Computed values

LaRuNiAs₂ (100) surface (P4/nmm, No. 129), film thickness 4.2 Å / PET-OMat-S (machine-learned potential) / E_surf 1.05 J/m2
AuAg4In (C2/m), (100) surface, 17.3 Å film / r2SCAN / E_surf 0.94 J/m2
Ta4Rh5In (P4/mmm), (110) surface, 6.1 Å film / PBEsol / E_surf 2.51 J/m2
FeCo₂ (001) surface (C2/m, No. 12), film thickness 7.9 Å / HSE06 (remark: doubtful: it includes the strain energy of another functional's geometry) / E_surf 2.67 J/m2
TiV₂ (10-10) surface (P6₃/mmc, No. 194), film thickness 13.0 Å / SOGGA (remark: doubtful: it includes the strain energy of another functional's geometry) / E_surf 2.33 J/m2
HfZr₂Cu (110) surface (P4/mmm, No. 123), film thickness 8.9 Å / optB88-vdW (remark: doubtful: it includes the strain energy of another functional's geometry) / E_surf 1.83 J/m2
Ca₂Zn₃Al (010) surface (Cm, No. 8), film thickness 8.9 Å / PBEsol / E_surf 1.05 J/m2
AgCu2Al (Pmmn), (100) surface, 4.3 Å film / PET-OMat-S (machine-learned potential) / E_surf 1.07 J/m2
PtSeTe (11-20) surface (P3m1, No. 156), film thickness 7.9 Å / r2SCAN+SOC (remark: doubtful: it includes the strain energy of another functional's geometry) / E_surf 0.92 J/m2
CsO4Br (I41/amd), (001) surface, 7.4 Å film / HSE12s (remark: doubtful: it includes the strain energy of another functional's geometry) / E_surf 0.08 J/m2
K2AgVSe4 (Fddd), (100) surface, 7.3 Å film / PBEsol / E_surf 0.81 J/m2
CdSiN2 (Pna21), (010) surface, 13.3 Å film / HSE06 / E_surf 1.83 J/m2
CoPtCu (110) surface (I4mm, No. 107), film thickness 11.3 Å / PBEsol / E_surf 2.33 J/m2
CaAg₂GeSi (100) surface (I4mm, No. 107), film thickness 8.5 Å / PBEsol / E_surf 1.10 J/m2
NiAu2 (I4/mmm), (110) surface, 4.0 Å film / LDA (remark: doubtful: it includes the strain energy of another functional's geometry) / E_surf 2.10 J/m2
Mg₂Rh₆C (111) surface (Fm-3m, No. 225), film thickness 4.5 Å / vdW-DF2 (remark: doubtful: it includes the strain energy of another functional's geometry) / E_surf 1.48 J/m2